First-principles data

Compound	Space group	Case	Functional	Remark	E_vac − E_VBM [eV]
IPZr	No. 156	free-standing 2D crystal, 2-layer slab	HSE	doubtful	7.03
monoclinic InSe	-	free-standing 2D crystal, 2-layer slab	PBE+D3	-	5.45
ordered Sb2Se0.5Te2.5	No. 12	free-standing 2D crystal, 1-layer	LDA	-	5.20
ilmenite-type NiO3Ti	-	(0001)-oriented surface, 9.0 Å slab	r²SCAN	not the ground state	7.69